{"formula": "silanol-terminated alpha-cristobalite SiO₂ (101) surface, 4.9 OH nm⁻², all single silanols", "case": "etch step (*O)3SiF + HCl(g) → (*O)2SiClF + *OH (HCl breaking the Si-O back bond), 1.63 nm² surface cell", "xc": "ωB97M-V//r²SCAN+rVV10 with a CCSD(T) cluster correction", "remark": "not checked against measurements", "adsorption energy E_ads prior to reaction, with negative values for exothermic adsorption [eV]": -0.43, "reaction energy with the separated reactants as the zero of energy [eV]": 0.90}
{"formula": "Si(100)-(2×1), with one H on each dimer atom", "case": "reaction Si-H* + ZrCp(NMe2)3 → Si-Zr(C5H5)(NMe2)2* + HNMe2 (ligand exchange on a hydrogen-ended surface), 1.18 nm² cell", "xc": "RPBE//r²SCAN+rVV10", "remark": "not checked against measurements", "E_ads of the unreacted molecule (negative = bound) [eV]": 0.51, "ΔE_rxn from the separated reactants to the separated products [eV]": 0.68, "reaction energy excluding product desorption (separated reactants to adsorbed products) [eV]": 1.34, "energy required to desorb the gaseous product [eV]": -0.67}
{"formula": "Si₀.₅Ge₀.₅(100)(2×1)-H with all dimer atoms singly H-terminated", "case": "reaction Si-H* + AlMe2(OiPr) → Si-AlMe(OiPr)* + CH4 (ligand exchange on a hydrogen-ended surface), 1.22 nm² surface cell", "xc": "RPBE//r²SCAN+rVV10", "remark": "not checked against measurements; one random arrangement of the alloy", "E_ads of the unreacted molecule (negative = bound) [eV]": 0.42, "ΔE_rxn from the separated reactants to the separated products [eV]": -0.34, "reaction energy excluding product desorption (separated reactants to adsorbed products) [eV]": -0.13, "energy required to desorb the gaseous product [eV]": -0.20}